Computed values

crystal	space group	system	functional	remark	²⁹Si Fermi contact term [MHz]	axial component b of the ²⁹Si hyperfine tensor (A∥ = a + 2b) [MHz]
4H-silicon carbide	-	$\mathrm{S_{C}}$–$\mathrm{Mg_{Si}}$, 4H polytype, charge +1, spin 1/2, on the quasi-cubic site of C and the quasi-cubic site of Si, about C1 symmetry, nucleus: Si with 4 C at 1.85 to 1.89 Å, 1.85 Å from the atom with the most spin	hybrid DFT (HSE06)	the isotropic part lacks core polarization	31.5	-1.34
diamond cubic Si	Fd-3m	S on Si's site, charge +1, spin 1/2, about Td symmetry, nucleus: Si with 4 Si at 2.35 to 2.36 Å, 3.86 Å from the atom with the most spin, mean of 12 alike	r2SCAN on HSE06 geometries	the isotropic part lacks core polarization	-4.27	-0.50